## low-density a-InGaZnO4 (ρ = 4.75 g/cm³), Zn atom (bonded to 4 O; 3.27 Å from the defect) at interstitial H (charge +1; as a hydroxyl; nearest metals Zn at 2.4 Å, Ga at 2.5 Å, Zn at 2.7 Å, Zn at 3.3 Å and Zn at 3.3 Å)
LAK on r2SCAN geometries results
remark: such values missed their lab check; a learned potential made the glass; includes a lasting rearrangement of the glass
⁶⁷Zn quadrupolar coupling constant C_Q: 16.7 MHz